| Formula | Symmetry | System | Method | Remark | Result |
|---|---|---|---|---|---|
| Si3Ge7 | R3m | +2% biaxial strain in the (0001) plane | AM05 | doubtful: the gap is so narrow that the bands may be crossed or inverted | calculated band gap 0.04 eV |
| FSSc | No. 129 | - | rev-vdW-DF2 | - | volume 13.7 Å³/atom |
| B2 nickel monoaluminide | No. 221 | - | HSE03 | - | density of states within about 0.2 eV of the Fermi level 0.318 states/eV per atom; mean Fermi velocity 9.090 10⁵ m/s |
| ordered Ga₀.₂₅In₀.₇₅As₀.₇₅Sb₀.₂₅ | No. 8 | - | HSE | - | calculated smallest direct gap 0.387 eV; hole mass (harmonic mean over directions) 0.064 m_e |